Computed values

Calculations on the reaction B-O + CH3OH → B-OCH3 + H-O of one molecule with one B-O bond in BPSG (Si28B6P4O75 model, Si:B:P = 14:3:2) (attack on B with 3 O ligands, at one bond of length 1.37 Å selected for a low TS, leaving O attached to 1 B and 1 Si at 125° relative to the bond) with transition-state theory on r2SCAN+rVV10 (remark: not checked against measurements; the glass is a bond-switching model; may be several orders of magnitude too high; no tunnelling or back reaction) yield a log10 of the rate constant in s⁻¹ (once the molecule is beside the bond, 25 °C) of -5.1 and a log10 of the rate per bond in s⁻¹ (in equilibrium with the gas at 1 bar, 25 °C) of -5.1.